{"compound": "natively oxidised tungsten (modelled by amorphous WO3 with 4.1 OH per square nanometre) against amorphous HfO2 with 6.7 OH per square nanometre", "system": "initial uptake of MoO2Cl2 with no inhibitor, gas-phase precursor at a pressure of 10 Pa", "method": "transition-state theory on ωB97M-V//r2SCAN+rVV10 (no better than guessing on published processes)", "remark": "r2SCAN+rVV10 missed its lab check on sticking probabilities; first steps on ideal surfaces, not a film's selectivity; one patch of a glass that a learned potential made; this approach missed its lab check on selectivity; uptake on oxidised W may be too low", "log10(rate on oxidised W / rate on HfO2) at 400 °C": -3.4, "log10(rate on oxidised W / rate on HfO2) at 550 °C": -3.6}